Computed values

## C2/c BiO2(11-1) on P-4m2 HgCdTe2(001) [zincblende (100)]
r2SCAN+rVV10 results
separation work: 0.460 J m⁻²
shortest nearest-neighbor distance across the interface: 2.00 angstrom
interfacial dipole shift: 0.168 eV